Simulation summary

| compound | case | theory | remark | ¹⁷O quadrupolar coupling constant C_Q [MHz] |
|---|---|---|---|---|
| amorphous InGaZnO4 of low density (4.75 g/cm³) | O atom (bonded to 2 Ga and 1 Zn; 2.82 Å from the defect) (the higher in coupling of 2 such) at an O vacancy (charge 0; the missing O was bonded to 1 In, 1 Ga and 1 Zn; nearest metals Ga at 1.5 Å, In at 1.9 Å, Zn at 2.2 Å, Ga at 3.3 Å and Ga at 3.4 Å) | HSE06 on r2SCAN geometries | such values missed their lab check; a learned potential made the glass | 5.38 |